First-principles data

Ta$_{3}$WSe$_{6}$Te$_{2}$ (P3m1) by PBEsol (remark: doubtful) -> density of states N(E) averaged over approximately E$_{F}$ ± 0.4 eV 0.571 states/eV per atom
ordered Cs$_{0.5}$Rb$_{0.5}$Cl$_{0.5}$I$_{0.5}$ (P4mm), biaxially strained by -1.2% in the (001) plane by GW (G0W0@LDA) -> calculated VBM–CBM gap 6.35 eV
In2SSeTe, sheet by PBEsol (remark: doubtful) -> electron work function 5.54 eV
Ag$_{2}$Hg intermetallic (P6/mmm), at the lattice parameters of Ag$_{2}$Bi by PBE+D3(BJ) (remark: doubtful) -> avg. Fermi velocity v$_{F}$ 10.31 10⁵ m/s
Fe$_{2}$Mn intermetallic (I4/mmm), [110] axis strained by -4.5%, remaining dimensions unchanged by LAK (remark: doubtful: it relaxed to a cell whose proportions differ from the given one's by over 8%) -> calculated VBM–CBM gap 0.00 eV
CuCoAl2 (I4/mmm) by PET-OMat-S (machine-learned potential) -> arithmetic mean of the Voigt and Reuss shear moduli 66.64 GPa, Young's modulus (Voigt–Reuss–Hill average) 173.2 GPa, elastic stiffness coefficient c$_{11}$ 260.6 GPa, elastic stiffness coefficient c$_{12}$ 54.58 GPa, elastic stiffness coefficient c$_{13}$ 122.1 GPa, elastic stiffness coefficient c$_{33}$ 179.7 GPa
ordered PbS$_{0.5}$Se$_{0.5}$ (C2/m) by r²SCAN -> volume per atom 28.0 Å3/atom
PtSn$_{2}$S$_{4}$Se$_{2}$ (P3m1), at 3 GPa by PBE+D3(BJ) -> lattice constant a 3.680 angstrom, c 15.48 angstrom, crystallographic density D$_{x}$ 6.574 g/cm^3, nearest-neighbor distance averaged over all atoms 2.543 angstrom, shortest Sn–neighbor distance in the first coordination shell 2.567 angstrom, longest Sn bond length in the first coordination shell 2.667 angstrom
ordered ZrS$_{1.25}$Se$_{0.25}$Te$_{0.5}$ (P3m1), at 2 GPa by PBE+D3(BJ) (remark: doubtful) -> volume per atom 22.4 Å3/atom
ruthenium palladium titanium silicide RuPdTiSi$_{6}$ (P3m1) by LDA -> volume per atom 15.2 Å3/atom
PbLi$_{2}$Sn intermetallic (Fm$\bar{3}$m) by MACE-MPA-0 (machine-learned potential) -> lowest q = 0 optical phonon frequency ν$_{opt}$ (minus sign if imaginary) 54.21 cm-1
GaTe, sheet, +3% biaxial strain in its plane by r²SCAN -> strain energy 14.61 meV atom⁻¹, average in-plane stress (tensile positive) 2.150 N/m
lithium copper chloride LiCuCl$_{2}$ (P4/mmm) by PBEsol+D3(BJ) -> E$_{form}$ -1.14 eV/atom
CuTe$_{2}$I (P2$_{1}$/c), applied [001]–[010] shear of +2.25% by r2SCAN+D3(BJ) -> calculated VBM–CBM gap 0.86 eV; vs measured: unstrained CuTe2I (P21/c): optical gap = 1.2 eV (single crystal, 298 K, spectral reflectance)
indium gallium oxide InGaO$_{3}$ (R32), -2.25% biaxial (0001) strain at constant perpendicular cell length by PBE -> m$_{e}$* 0.19 m_0
Sr$_{2}$Co$_{5}$Cd$_{5}$ intermetallic (P$\bar{6}$m2) by SevenNet-l3i5 (machine-learned potential) -> elastic stiffness coefficient c$_{44}$ 20.58 GPa
In$_{3}$SbS$_{2}$Se$_{4}$ (Cm), [100] axis strained uniaxially by +1.5% by PBEsol+D3(BJ) -> calculated smallest direct gap 0.585 eV
fcc Ir (Fm-3m) by PBE -> density of states N(E) averaged over approximately E$_{F}$ ± 0.2 eV 0.951 states/eV per atom, avg. Fermi velocity v$_{F}$ 7.674 10⁵ m/s, arithmetic mean of the Voigt and Reuss shear moduli 221.0 GPa, Young's modulus (Voigt–Reuss–Hill average) 547.9 GPa, elastic stiffness coefficient c$_{11}$ 585.2 GPa, elastic stiffness coefficient c$_{12}$ 233.6 GPa; vs measured: shear modulus = 210 GPa (fcc, 293 K), Young's modulus = 530 GPa, C11 = 600 GPa (single crystal, 294 K), C12 = 242 GPa (fcc, 298 K)
scandium titanium oxide Sc$_{2}$Ti$_{2}$O$_{7}$ (C2/m), [100] axis strained by +1.5%, remaining dimensions unchanged by PBEsol (remark: doubtful) -> reciprocal of the direction-averaged inverse hole effective mass 1.388 m_0
wurtzite CdSe (P63mc) by MACE-MPA-0+D3(BJ) (machine-learned potential) (remark: without LO-TO splitting) -> highest Γ-point phonon frequency 175 cm-1
tin zinc telluride SnZnTe$_{2}$ (Pmn2$_{1}$) by PBE -> m$_{e}$* 0.14 m_0
AsS (Fm$\bar{3}$m) by PBE -> E$_{form}$ 0.24 eV/atom; vs measured: AsS (β, realgar): formation enthalpy = -0.161 eV/atom (298.15 K)
IrPd$_{3}$ intermetallic (P$\bar{6}$m2) by LDA -> DOS at E$_{F}$ 1.779 states/eV per atom
LaYNb2O8 (C2), -1.5% uniaxial strain along [010], other dimensions held by PBE -> nearest-neighbor distance averaged over all atoms 1.969 angstrom, shortest La–neighbor distance in the first coordination shell 2.461 angstrom, longest La bond length in the first coordination shell 2.502 angstrom
TiRuIrAl intermetallic (P4mm), [001] axis strained uniaxially by -1.5% by PET-MAD-S 1.6 (machine-learned potential) -> volume per atom 13.9 Å3/atom
D019 SnV$_{3}$, at 8 GPa by r²SCAN -> volume change -4.629 %
ordered Sn$_{0.5}$Ge$_{0.5}$Se$_{0.5}$Te$_{0.5}$ (Pmm2), biaxially strained by +0.75% in the (001) plane by PBEsol -> strain energy 0.892 meV atom⁻¹, half-trace of the in-plane stress tensor (compression negative) 0.761 GPa
GeTiO$_{3}$ (Amm2) by MACE-MPA-0 (machine-learned potential) -> E$_{form}$ -2.30 eV/atom
lead platinum selenide PbPtSe$_{4}$, 2D form, at the lattice parameters of SnPtSe$_{4}$ by HSE06 -> calculated smallest direct gap 0.862 eV
MnFe$_{2}$Pd$_{4}$Ni$_{5}$ intermetallic (Pmm2), biaxially strained by +2% in the (001) plane by PET-OMat-S (machine-learned potential) -> strain energy 5.976 meV atom⁻¹, half-trace of the in-plane stress tensor (compression negative) 3.572 GPa
Ni$_{3}$RuGe$_{2}$Si$_{2}$ (Pm) by PET-OMat-S (machine-learned potential) -> E$_{form}$ -0.39 eV/atom
beta-Mg$_{3}$As$_{2}$, biaxially strained by +1% in the (10$\bar{1}$0) plane by GW (G0W0@PBE) (remark: doubtful: the k-points may have missed a band edge, or a crossing of bands) -> calculated VBM–CBM gap 1.33 eV; vs measured: unstrained Mg3As2 (cubic, Ia-3): band gap = 2.6 eV